YbSi2 (P6/mmm) was studied in r²SCAN, where its optical dielectric constant (real part, 633 nm) equals -18 and its optical dielectric constant (imaginary part, 633 nm) equals 30.
hexagonal MnNiGe (P63/mmc) was studied in r²SCAN, where its optical dielectric constant (real part, 633 nm) equals 4.8 and its optical dielectric constant (imaginary part, 633 nm) equals 27.
MnTa8 (I4/mmm) was studied in r²SCAN, where its optical dielectric constant (real part, 633 nm) equals -4.8 and its optical dielectric constant (imaginary part, 633 nm) equals 15.
Ga7ZnSr2 (P-4m2) was studied in r²SCAN, where its optical dielectric constant (real part, 633 nm) equals 4.5 and its optical dielectric constant (imaginary part, 633 nm) equals 32.
ScCo3GeC (P6/mmm) was studied in r²SCAN, where its optical dielectric constant (real part, 633 nm) equals 2.8 and its optical dielectric constant (imaginary part, 633 nm) equals 23.
PtSr8N4 (R-3m) was studied in r²SCAN+rVV10, where its optical dielectric constant (real part, 633 nm) equals 6.0 and its optical dielectric constant (imaginary part, 633 nm) equals 5.9.
La3RhC4 (C2/m) was studied in r²SCAN, where its optical dielectric constant (real part, 633 nm) equals -2.7 and its optical dielectric constant (imaginary part, 633 nm) equals 9.1.
Within r²SCAN, HfTi2C (R-3m) is found to have an optical dielectric constant (real part, 633 nm) of 4.8 and an optical dielectric constant (imaginary part, 633 nm) of 12.
ordered Tl3Te1.5S0.5 (C2/m) was studied in r²SCAN+rVV10, where its optical dielectric constant (real part, 633 nm) equals 19 and its optical dielectric constant (imaginary part, 633 nm) equals 18.
Sc2MgPt4Zn (R-3m) was studied in r²SCAN, where its optical dielectric constant (real part, 633 nm) equals -10 and its optical dielectric constant (imaginary part, 633 nm) equals 5.2.
SnInSb2 (R-3m) was studied in r²SCAN+rVV10, where its optical dielectric constant (real part, 633 nm) equals -28 and its optical dielectric constant (imaginary part, 633 nm) equals 29.
Sc3Au4Zn2Ga2 (P-3m1) was studied in r²SCAN, where its optical dielectric constant (real part, 633 nm) equals -3.1 and its optical dielectric constant (imaginary part, 633 nm) equals 17.
Within r²SCAN+rVV10, SnIn4Te3 (I4/mcm) is found to have an optical dielectric constant (real part, 633 nm) of -0.87 and an optical dielectric constant (imaginary part, 633 nm) of 49.
Zn4Rh3 (R-3) was studied in r²SCAN, where its optical dielectric constant (real part, 633 nm) equals -2.7 and its optical dielectric constant (imaginary part, 633 nm) equals 22.
Pd6Ag5S (Immm) was studied in r²SCAN, where its optical dielectric constant (real part, 633 nm) equals -5.9 and its optical dielectric constant (imaginary part, 633 nm) equals 18.
La4RhSn (C2/c) was studied in r²SCAN, where its optical dielectric constant (real part, 633 nm) equals -1.1 and its optical dielectric constant (imaginary part, 633 nm) equals 22.
Within r²SCAN, InAg3Mg4 (P4/mmm) is found to have an optical dielectric constant (real part, 633 nm) of -29 and an optical dielectric constant (imaginary part, 633 nm) of 20.
TiCoIr2 (P4/mmm) was studied in r²SCAN, where its optical dielectric constant (real part, 633 nm) equals 11 and its optical dielectric constant (imaginary part, 633 nm) equals 30.
AlMoTiHf (P4mm) was studied in r²SCAN, where its optical dielectric constant (real part, 633 nm) equals 12 and its optical dielectric constant (imaginary part, 633 nm) equals 24.
Bi3PtSr (Pmn21) was studied in r²SCAN+rVV10, where its optical dielectric constant (real part, 633 nm) equals 0.64 and its optical dielectric constant (imaginary part, 633 nm) equals 17.
Within r²SCAN, LuFe4B (P6/mmm) is found to have an optical dielectric constant (real part, 633 nm) of -2.9 and an optical dielectric constant (imaginary part, 633 nm) of 23.
MgHf2Pd2 (P4/mbm) was studied in r²SCAN, where its optical dielectric constant (real part, 633 nm) equals -0.34 and its optical dielectric constant (imaginary part, 633 nm) equals 18.
Within r²SCAN, CaPdZn3 (Cmcm) is found to have an optical dielectric constant (real part, 633 nm) of -18 and an optical dielectric constant (imaginary part, 633 nm) of 12.
Within r²SCAN, LaY2S4 (Cmcm) is found to have an optical dielectric constant (real part, 633 nm) of 3.1 and an optical dielectric constant (imaginary part, 633 nm) of 1.3.